DFT results

| Formula | Space group | System | Functional | Remark | Result |
|---|---|---|---|---|---|
| BaInTeO6(11-20) | No. 149 | 10.9 Å film | PBEsol | - | theoretical E_g 0.00 eV |
| Co2Se3 | - | (0001) film, about 10 Å thick, with Fe for the outermost Co | PBEsol | - | magnetic moment 0.11 μB/atom |
| CaYIr | F-43m | - | r2SCAN+D3(BJ)-ATM+SOC | doubtful: it includes the strain energy of another functional's geometry | formation energy -0.52 eV/atom |
| PtNi6Zn2(100) | No. 12 | 15.1 Å film | BEEF-vdW | - | D(E) averaged from about 0.2 eV below to about 0.2 eV above E_F 1.176 states/eV per atom; degree of spin polarisation around E_F -61.71 %; largest atomic spin magnetic moment 0.659 Bohr magnetons |
| Ag2CuAl4 | No. 44 | - | mBEEF | - | D(E) averaged from about 0.2 eV below to about 0.2 eV above E_F 0.331 states/eV per atom |
| PtPd2Te3Se3 | No. 156 | - | PBEsol | without LO-TO splitting | maximum zone-center phonon frequency (no LO-TO splitting) 204 cm⁻¹ |
| Sc3ZnO | No. 221 | - | r2SCAN+D3(BJ) | - | D(E) averaged from about 0.4 eV below to about 0.4 eV above E_F 0.425 states/eV per atom |
| PbB4O7 | No. 31 | In_{Pb}, 1 in 4 | N12 | doubtful: it includes the strain energy of another functional's geometry | substitution energy E_sub 1.46 eV |
| Ti2Pd2In | No. 127 | - | r2SCAN | - | formation energy -0.55 eV/atom |
| Ti4Ru5Si(101) | No. 123 | 11.9 Å film | PBEsol | - | work function Φ 3.75 eV |
| Mg2SeTe | No. 166 | neutral Mg_{i}, 52-atom cell | PBEsol | doubtful | total magnetization of the cell 0.164 Bohr magnetons; largest atomic spin magnetic moment 0.006 Bohr magnetons |
| Mg2Sc2Zr(101) | No. 139 | 9.5 Å film | PBEsol | - | surface formation energy 1.35 J m⁻² |
| MoIr2Co | Cmcm | Rh substituting for Co, 1 in 8 | r2SCAN | - | substitution energy E_sub -0.43 eV |
| VTaNbC3 | I4mm | (110) surface, 6.5 Å film | r2SCAN | - | theoretical E_g 0.00 eV |
| Ta2MoO6(001) | No. 136 | 17.0 Å film | r2SCAN | - | surface formation energy 2.43 J m⁻² |
| HfMoO4 | I41/amd | (110) surface, 7.0 Å film | HISS | - | largest atomic spin magnetic moment 1.383 Bohr magnetons |